Simulation summary

Pt4Cu5 (I4/mmm) | MEAM (force field) | isotropic shear modulus μ (Hill approximation): 50.26 GPa | Young's modulus (Voigt–Reuss–Hill average): 137.9 GPa | elastic constant C$_{11}$: 265.9 GPa | elastic constant C$_{12}$: 109.4 GPa | elastic constant C$_{13}$: 157.7 GPa | elastic constant C$_{33}$: 237.0 GPa
Sr$_{2}$InGa$_{3}$S$_{8}$ (#16) | PET-MAD-S 1.6 (machine-learned potential) | isotropic shear modulus μ (Hill approximation): 22.75 GPa | Young's modulus (Voigt–Reuss–Hill average): 56.94 GPa | maximum zone-centre phonon frequency ω$_{max}$ of the modelled cell: 385.3 cm-1 | mixing enthalpy with respect to I422 SrIn$_{2}$S$_{4}$ and I422 SrGa$_{2}$S$_{4}$: 8.229 meV per atom | Poisson's ratio (Voigt–Reuss–Hill average): 0.252 | longitudinal wave speed c$_{L}$ in a polycrystal: 4.315 km s⁻¹